Simulation summary

Task: estimate the r²SCAN result for Ag5MgZn6 [Immm].
Answer: absorption of a small sphere in water (400 to 700 nm) 13 μm²/μm³ and absorption of a small sphere in water (700 to 1350 nm) 2.7 μm²/μm³

Q: What does HSE06 give for Ag6HgF8 [R-3]?
A: The theoretical least direct gap is 1.65 eV, the theoretical band gap with spin-orbit coupling is 1.52 eV and the theoretical least direct gap with spin-orbit coupling is 1.54 eV.